compound	system	functional	remark	bond dissociation enthalpy (BDE) at 298 K [kJ/mol]
the gas-phase reaction La(OAc)3 → La(OAc)2 + OAc	-	CCSD(T)//PBE0-D3(BJ)	not checked against measurements; the program warned about an electronic state	584.6
gas-phase reaction GeCl3(OAc) → GeCl3 + OAc	-	CCSD(T)//PBE0-D3(BJ)	not checked against measurements; the program warned about an electronic state	380.4
the gas-phase reaction Co(acac)(C4H6) → Co(acac) + butadiene	C4H6: butadiene, acac: acetylacetonato	CCSD(T)//PBE0-D3(BJ)	not checked against measurements; a ground state's spin is unsure; a large T1 diagnostic; the program warned about an electronic state	222.8